First-principles data

With r2SCAN, we obtain for N on O's site near the interface of amorphous HfO2 on amorphous InGaZn4O7 (0.8 Å into the amorphous InGaZn4O7 from interface 2, at a site bonded to 1 Hf + 1 In + 2 Zn) (remark: one site in one model; a metastable level in HSE06; the glass itself may hold the carrier; includes a wider rearrangement of the stack; the same calculation in HSE06 missed its lab check) a transition level above valence band of amorphous InGaZn4O7 (+1/0) of 1.21 eV. Calculations on interstitial Ga near the a-Al$_2$O$_3$/a-InGaZn$_4$O$_7$ interface (0.2 Å into the amorphous Al2O3 from interface 1, bonded to 4 O at charge +3, bonded to 3 O + 2 Zn at charge +1) with TASK (remark: one site in one model; one charge is only metastable; includes a wider rearrangement of the stack; the defect moves or rebonds away from this site; not converged with the cell's size; its depth differs with its charge; the same calculation in HSE06 missed its lab check) yield a transition level above valence band of amorphous InGaZn4O7 (+3/+2) of 2.64 eV.